Calculated properties

Crystal & Symmetry & Theory & Atomic volume [Å^3/atom] \\
\hline
Ca4FH7 & P-43m & PBEsol & 13.0 \\
Ba2CuP2Pd & P-6m2 & SevenNet-0 (machine-learned potential) & 24.6 \\
LaSc2Y2 & P4/mbm & PET-OMat-S (machine-learned potential) & 30.8 \\
SrPdTe & P-6m2 & PBEsol & 25.7 \\